| crystal | symmetry | system | theory | result |
|---|---|---|---|---|
| CsRbPb2Br6 | P4/mmm | - | DFT (PBE) | theoretical density 4.288 g cm⁻³; average nearest-neighbor distance ⟨dNN⟩ 3.235 angstrom; unit-cell parameter a 5.994 angstrom; length of lattice vector c 23.98 angstrom; mean distance d_avg of the 6 nearest atoms from the Pb site 2.997 angstrom |
| CoPt2NiAl4 | I4mm, No. 107 | ε_biax = -2% in the (001) plane | DFT (PBEsol) | volume 13 Å³/atom |